RbInO2 (R3m) / mBJ (remark: doubtful) / hole mass (harmonic mean over directions): 2.207 m_e
CdHg3O4 (Pm), -2% biaxial strain in the (010) plane / r2SCAN+D3(BJ) / longest distance from O to its first shell of neighbours: 2.152 Å / strain normal to the (010) plane: 2.540 %
Nb2Pd (I4/mcm) / PBEsol+DMFT / largest lasting moment of a d shell in the paramagnet: 0.166 μB / largest instantaneous moment of a d shell: 1.775 μB / mass enhancement of the quasiparticles: 1.143
NaY2AgSe4 (P2/m, no. 10), uniaxial strain ε = -3% along [010] / HSE06 / longest distance from Se to its first shell of neighbours: 3.016 Å / mean transverse strain: 0.899 %